Computed values

Sn replacing Zn, plus added H, near the interface of an amorphous Al2O3 layer on amorphous InGaZn4O7, 0.3 Å into the amorphous InGaZn4O7 from interface 1 by TASK (remark: one site in one model; a metastable level in HSE06; the glass itself may hold the carrier; its depth differs with its charge; the same calculation in HSE06 missed its lab check) -> thermodynamic transition level ε(+3/+2) relative to the valence band maximum of amorphous InGaZn4O7 1.99 eV
N substituting for O near the a-HfO2/a-InGaZn4O7 interface, 0.5 Å into the amorphous InGaZn4O7 from interface 1 by TASK (remark: one site in one model; the glass itself may hold the carrier; its depth differs with its charge; the same calculation in HSE06 missed its lab check) -> thermodynamic transition level ε(+2/+1) relative to the valence band maximum of amorphous InGaZn4O7 0.48 eV